Calculated properties

Q: What does r2SCAN meta-GGA give for a random alloy of Lu2Ru1.75Ti0.25O7 (Fd-3m)?
A: The volume is 12 Å³/atom.

Task: estimate the r2SCAN with HSE06 band edges result for a cerium atom occupying an actinium lattice site (CeAc) in AcSF (P4/nmm).
Answer: emission width at 300 K (electron capture at charge +1) 0.43 eV

Q: What does r2SCAN meta-GGA give for the (100) surface of Ti2VIn (P4/mmm) (top layer VIn, then 2 Ti and, on the other side, top layer 2 Ti, then VIn)?
A: The mean surface energy is 1.82 J/m² and the mean tensile surface stress averaged over directions is 1.4 N/m.

Q: What does r2SCAN with HSE06 band edges give for Mg on Y's site in Y3CuGeS7 (P63) (remark: further charges may be stable)?
A: The emission width at 300 K (electron capture at charge 0) is 0.33 eV.

Task: estimate the r2SCAN with HSE06 band edges result for a thulium-on-silver substitution in chalcopyrite silver selenogallate (I4̄2d, no. 122) (at the allowed chemical potentials that minimize its formation energy) (remark: further charges may be stable).
Answer: formation energy with Fermi level in mid gap 1.49 eV

Task: estimate the r2SCAN with HSE06 band edges result for a gallium interstitial (Ga_i) in Sc3Ga5O12 (Ia-3d) (remark: further charges may be stable).
Answer: transition level above valence band (+3/+1) 3.89 eV and transition level below conduction band (+3/+1) 1.56 eV

Task: estimate the r2SCAN with HSE06 band edges result for a tin atom occupying a gallium lattice site (SnGa) in BaGa2Si2O8 (C2/c) (at (0.08, 0.12, 0.53), Wyckoff 8f, defect E_form minimized over allowed chemical potentials) (remark: further charges may be stable).
Answer: formation energy with Fermi level at valence band top (charge +1) -2.39 eV, formation energy with Fermi level at valence band top (charge 0) 1.81 eV and formation energy with Fermi level at valence band top (charge -1) 5.96 eV

Q: What does r2SCAN meta-GGA give for the (110) surface of Cs3AlO3 (P2_1/c) (top layer Cs (out of CsO), then O, Cs (out of CsO), O, Cs, Al and 2 O and, on the other side, top layer Cs, then Cs, O (out of CsO), CsO, Cs, AlO, O, AlO, Cs, O (out of CsO) and CsO)?
A: The mean surface energy is 0.25 J/m² and the mean tensile surface stress averaged over directions is 0.2 N/m.

Q: What does r2SCAN meta-GGA give for a neutral Ca vacancy in Ba3Ca2Si2N6 (C2/c) (Ca-rich)?
A: The formation energy is 5.2 eV.

Q: What does r2SCAN meta-GGA give for the (210) surface of barite-type BaBeF4 (top layer F, then F and BaBeF, from the bulk band edges)?
A: The electron affinity is 0.8 eV.

Task: estimate the r2SCAN+rVV10 with HSE06 band edges result for La on Ca's site in Ca5MgTe6 (C2/m) (site 2a at 0 0 0).
Answer: unpaired electrons (charge +1) 0.00 and unpaired electrons (charge 0) 1

Q: What does HSE06 hybrid DFT give for a mercury vacancy (VHg) in HgCd3Te4 (P-4m2) (remark: further charges may be stable)?
A: The transition level above valence band (+2/0) is 0.19 eV, the transition level below conduction band (+2/0) is 0.92 eV, the transition level above valence band (0/-2) is 0.50 eV and the transition level below conduction band (0/-2) is 0.61 eV.